DFT results

At the HSE06 level, the point defect Vac_O⁰ (site 2 of 3) in monoclinic nickel diselenite (NiSe2O5) (C2/c) (periodic cell with 32 atoms) shows a calculated max. energy gap near E_F of 2.720 eV, a calculated energy gap between occupied and unoccupied states of 2.720 eV, a net spin magnetisation per cell of 0.000 Bohr magnetons and a largest atomic spin magnetic moment of 1.774 Bohr magnetons.
According to BEEF-vdW, a monoclinic Ga5Mg(110) slab (C2/m) (film thickness 11.0 Å) (remark: doubtful: it includes the strain energy of another functional's geometry) has an E_surf of 0.51 J/m².
At the vdW-DF-C09 level, a neutral Ge-on-Si antisite in Hf4GeSi (I422) (24-atom cell) shows a N(E) within ~0.4 eV of E_F of 0.451 states/eV per atom.
At the r²SCAN+rVV10 level, the (010) surface of Mo2AsS2 (P21/m) (7.9 Å film) shows an E_surf of 1.50 J/m².
At the r2SCAN level, the point defect Cu_Ru (next to 6 Ru and 8 V) in tetragonal Ru3V2Zn (P4/mmm) (1 out of 12) shows a cell parameter a of 2.994 Å, a unit cell dimension c of 8.915 Å, an average distance from the dopant site to its 14 nearest neighbors of 2.757 Å and a change in average atomic volume of -0.402 %.
According to AM05, orthorhombic AlGa6P7 (Imm2) has a calculated max. energy gap near E_F of 1.603 eV and a calculated energy gap between occupied and unoccupied states of 1.603 eV.
At the PBEsol level, the point defect Vac_Cr⁰ (site 1 of 3) in monoclinic Cr5S8Tl (C2/m) (periodic cell with 28 atoms) (remark: not the ground state; doubtful: it relaxed to a cell whose proportions differ from the given one's by over 8%) shows a net spin magnetisation per cell of 24 Bohr magnetons and a largest atomic spin magnetic moment of 2.660 Bohr magnetons.
According to HSE06, monoclinic CoGe4Ir3Ti4 (Pm) has an enthalpy of formation of -0.76 eV atom⁻¹.
At the r2SCAN level, Bi substituting for Sb in CaCu2Sb2O4Se2 (C2/m) (1 in 8) shows a N(E) within ~0.4 eV of E_F of 0.349 states/eV per atom.
At the PBEsol level, hexagonal Cu2SnZr (P6_3/mmc) shows an enthalpy of formation of -0.34 eV atom⁻¹.
At the r2SCAN level, rhombohedral CGe4Sn3 (R3m) shows a calculated density of 5.753 g cm⁻³, an average distance from each atom to its closest neighbor of 2.326 Å, a cell parameter a of 8.156 Å, a unit cell dimension c of 9.901 Å, a Ge–neighbour distance averaged over the 4 closest atoms of 2.531 Å and a C–neighbour distance averaged over the 4 closest atoms of 2.260 Å.
At the HISS level, the (100) surface of Ba2Y2Ge2O (I4/mmm) (4.6 Å film) shows an ionization energy of 1.90 eV.